Computed values

DFT (PBEsol) gives Zn on the In site (Zn_In) in InLiO (P4/mmm) (1 in every 8, with -1.5% equibiaxial strain parallel to (001) in the ordered crystal's frame) a lattice constant a of 2.938 Å, a lattice constant c of 4.488 Å, a mean distance from the doped site to its 2 nearest neighbours of 1.832 Å and a change in volume per atom of 0.360 %.
HSE06 hybrid DFT gives a neutral Hg vacancy in CsHgF3 (P4/mmm) (under -1.2% of biaxial strain in the (001) plane, 30-atom cell) (remark: doubtful: the moment doesn't fit the electron count, so bands are partly filled on this k-mesh) a theoretical widest gap near the Fermi level of 2.820 eV, a theoretical gap between filled and empty levels of 0.000 eV, a net spin moment of the cell of 1 μB and a largest spin moment on one atom of 0.173 μB.
DFT (PBE) predicts that O substituting for F in Li2F (P-3m1) (1 in 9) has a density of states within about 0.4 eV of the Fermi level of 0.122 states/eV per atom.
DFT (PBE) gives VNiSi (F-43m) a net moment of 0.3 μB/atom.
DFT (PBEsol) gives a (110)-oriented surface of MnCoPtNi (Pmm2) (6.4 Å slab) a net moment of 1.6 μB/atom.
DFT (PBE) predicts that Ni2AgSn (Fm-3m) has a lattice constant a of 6.192 Å.
r2SCAN meta-GGA gives PdPt5GeSi5 (P4mm) a density of states within about 0.4 eV of the Fermi level of 0.165 states/eV per atom.
DFT (PBE) predicts that a (110)-oriented surface of thortveitite-type magnesium pyroarsenate (C2/m) (10.2 Å slab) has an ionization energy of 7.6 eV.
r2SCAN meta-GGA gives N on the O site (N_O) (site 1 of 4) in ordered Hf0.5Ti0.5O2 (P21/m) (1-in-16 replacement) a lattice constant a of 6.167 Å, a lattice constant b of 3.849 Å, a lattice constant c of 9.373 Å, a mean distance from the doped site to its 3 nearest neighbours of 2.138 Å and a change in volume per atom of 0.128 %.
PBE0@PBE gives InAlO3 (R32) a theoretical widest gap near the Fermi level of 4.896 eV and a theoretical gap between filled and empty levels of 4.896 eV.
revPBE predicts that a (110)-oriented surface of B1 hafnium carbide (11.3 Å slab) has a theoretical band gap of 0.0 eV.
DFT (PBEsol) gives Al3GaSb3Bi (Pmm2) a lattice constant a of 4.382 Å, a lattice constant b of 8.767 Å and a lattice constant c of 6.172 Å.
DFT (PBE) gives W3Ge2Si4 (C2/m) a shortest distance between two atoms of 2.617 Å.
PET-OMat-S (machine-learned potential) predicts that ScInGaN3 (P3m1) has a volume of 11 Å³/atom.
DFT-LDA gives a (100)-oriented surface of marcasite-type nickel diarsenide (4.7 Å slab) (remark: doubtful) a density of states within about 0.2 eV of the Fermi level of 0.576 states/eV per atom.
DFT (PBE) predicts that Pb4Zr2HfTiO12 (Amm2) (remark: doubtful: it includes the strain energy of another functional's geometry) has an energy of mixing from Pb2ZrTiO6 and Pb2ZrHfO6 in the Pmm2 structure of 5.538 meV/atom.
r2SCAN meta-GGA gives A15 triniobium tin (Pm-3n) a density of states within about 0.4 eV of the Fermi level of 1.123 states/eV per atom and a highest zone-centre vibration of the computed cell of 200.6 cm⁻¹.
PW91 predicts that a (010)-oriented surface of CuAl4 (Immm) (7.7 Å slab) (remark: doubtful: it includes the strain energy of another functional's geometry) has a surface energy of 0.9 J/m2.
DFT (PBEsol) gives a (001)-oriented surface of rocksalt vanadium carbide (14.4 Å slab) a surface energy of 1.5 J/m2. Experimentally, VC (Fm-3m) has a mean surface energy of 1.35 J/m².
DFT (PBEsol) gives Ba3NBi (Pm-3m) a theoretical gap between filled and empty levels of 0.000 eV.
DFT (PBEsol) gives CoPtCu (P3m1) a lattice constant a of 2.639 Å, a lattice constant c of 6.266 Å, a density of 13.95 g/cm³, a mean distance to the nearest neighbour of 2.524 Å and a shortest distance between two atoms of 2.486 Å.
PET-OMat-S (machine-learned potential) predicts that Sn on the Al site (Sn_Al) in Sc2InAlO6 (R3) (1-in-4 replacement) has a substitution energy of 4.2 eV.
revPBE gives Ge4S2TeSe (Pc) (remark: doubtful: it includes the strain energy of another functional's geometry) an energy of mixing from Ge2SSe and Ge2STe in the Pmn21 structure of 4.817 meV/atom.
revPBE gives a slab model of the (0001) surface of cobalt (Co) (~14 Å thick, outermost Co replaced by Pd) a net moment of 1.3 μB/atom.
DFT (PBEsol) gives a neutral Si vacancy (site 1 of 2) in HfZrSi2O8 (I-4m2) (36-atom cell, from the pure elements) (remark: doubtful: it includes the strain energy of another functional's geometry) a defect formation energy of 15.2 eV.
DFT (PBE) predicts that ordered Hf0.5Zr0.5O2 (I41/a) has an energy of formation of -3.5 eV/atom.
DFT (PBE) gives Au4SnBi (R3) a lattice constant a of 5.643 Å and a lattice constant c of 14.13 Å.
DFT (PBEsol) predicts that a neutral Li interstitial in CdAl2SnO6 (P-3m1) (30-atom cell, from the pure elements) (remark: doubtful: it includes the strain energy of another functional's geometry) has a defect formation energy of -2.5 eV.
r2SCAN meta-GGA gives ordered Si0.5Ge0.25Sn0.25 (P3m1) a volume of 24 Å³/atom.
DFT (PBEsol) gives NbMoN2 (P-6m2) a density of states within about 0.4 eV of the Fermi level of 0.410 states/eV per atom.
DFT (PBEsol) gives Ge2SnSiO8 (Immm) a mean distance from Sn to its 6 nearest neighbours of 2.016 Å.
DFT (PBE) predicts that a (001)-oriented surface of germanium (Ge) (P43212) (5.4 Å slab, dangling bonds saturated with H) has an ionization energy of 5.2 eV.